Simulation summary

Calculations on gaseous GeH⁻ (triplet, anion of: germylidyne radical) with ωB97X-D3(BJ) yield an internuclear separation R(Ge–H) of 1.623 Å.
With RPA@PBEsol//r²SCAN+rVV10, we obtain for HCl adsorbed on Si(100)-(2×1), with one F on each dimer atom (coverage 0.85 per nm², intact) (remark: not checked against measurements) an adsorption energy E_ads (negative = exothermic) of -0.12 eV.
Calculations on the gas-phase reaction MoF5(SH) → MoF5 + SH with a collision-limit estimate on r²SCAN-D4//PBE0-D3(BJ) (remark: not checked against measurements) yield a maximum possible log10 k∞ at 200 °C, k∞ in s⁻¹ of 0.1, a maximum possible log10 k∞ at 300 °C, k∞ in s⁻¹ of 3.3 and a maximum possible log10 k∞ at 400 °C, k∞ in s⁻¹ of 5.5.
With r²SCAN+rVV10 with HSE06 band edges, we obtain for a Ti_{i} center in 2H-WSe2 [P63/mmc] (dopant-favourable growth limit, μ_Ti − μ_Ti(elemental) = -2.1 eV) (remark: a lower state may be missing; not checked against measurements) a charge-state +3 formation energy (E_F at the VB maximum) of 2.68 eV, a charge-state +2 formation energy (E_F at the VB maximum) of 2.38 eV, a charge-state +1 formation energy (E_F at the VB maximum) of 3.29 eV, a charge-state 0 formation energy (E_F at the VB maximum) of 4.78 eV and a formation energy (E_F = E_g/2) of 3.88 eV.
Calculations on vacant O site near the boundary between non-crystalline Al2O3 and non-crystalline InGa3Zn2O8 (0.3 Å into the a-InGa3Zn2O8 from interface 1) with TASK (remark: one site in one model; shallow levels aren't counted; includes a wider rearrangement of the stack; a lower structure may be missing) yield an energetically favored charge state with the Fermi level at the top of the valence band of amorphous InGa3Zn2O8 of 2 e and a charge state of lowest formation energy at the conduction band minimum of amorphous InGa3Zn2O8 of 0.00 e.
With RPBE-D3//r²SCAN+rVV10, we obtain for GaMe3 adsorbed on bare rutile TiO2(110) (0.87 intact molecules per nm²) (remark: not checked against measurements; depends on the slab's thickness; at best metastable, as a reacted form is lower in r2SCAN+rVV10) an adsorption energy E_ads (negative = exothermic) of -0.66 eV.
Calculations on the Σ43 (761)[-111] symmetric tilt grain boundary in bcc W with DFT (r2SCAN) yield a d_min(W-W) of 2.48 Å.
Calculations on interstitial P in ferroelectric LiNbO3 [R3c] (with the pure elements as reservoirs) with rev-vdW-DF2 with HSE06 band edges (remark: a lower state may be missing; an unsure finite-size correction; not checked against measurements) yield a formation energy (E_F = E_g/2) of -2.40 eV and a most stable charge state with the Fermi level at midgap of 5 e.
Calculations on a C_{i} center in α-Al2O3 (charge 0, atom: Al with 5 O at 1.84 to 2.08 Å and 1 C at 1.91 Å, 1.9 Å from the defect) with DFT (r2SCAN) yield a ground-state partial charge on aluminum from Bader analysis of 2.47 e and a change in Al Bader charge relative to the perfect crystal of -0.04 e.
Calculations on a Sb_{N} center in beta-Si3N4 (at the N site with 3 Si neighbors (average distance 1.74 Å), spin moment 1 μB in the -1 charge state and 0 μB in the -2 charge state, with the -2 charge state in a metastable structure) with DD-r²SCAN (remark: it has rearranged away from the named sites; one charge is never the lowest (negative U); such values missed their lab check) yield a vertical emission energy for radiative electron capture at charge state -1 of 0.19 eV, an optical ionization energy (vertical) for electron detrapping from charge -2 of 3.38 eV, a vertical luminescence energy for valence-band hole capture, initial defect charge -2 of 3.57 eV and a vertical optical transition energy for hole ionization at q = -1 of 6.76 eV.
With HSE06 on r²SCAN geometries, we obtain for an In atom (bonded to 5 O; 2.02 Å from the defect) at an O vacancy (charge +2; the missing O was bonded to 2 In and 1 Zn; nearest metals Zn at 2.0 Å, In at 2.0 Å, In at 2.6 Å, Ga at 3.1 Å and Ga at 3.2 Å) in amorphous InGaZnO4 (cooled at 270 K/ps) (remark: such values missed their lab check, which had only other elements; a learned potential made the glass; the sign means little, as η is near 1) a ¹¹⁵In quadrupolar coupling constant C_Q of -133 MHz.
With HSE06 on r²SCAN geometries, we obtain for an O atom (bonded to 1 In and 2 Zn at 1.92 to 2.08 Å) in amorphous In-Ga-Zn oxide (In:Ga:Zn = 2:1:1) (defect-free, quenched sample 2) (remark: such values missed their lab check; a learned potential made the glass) a ¹⁷O C_Q of 2.80 MHz.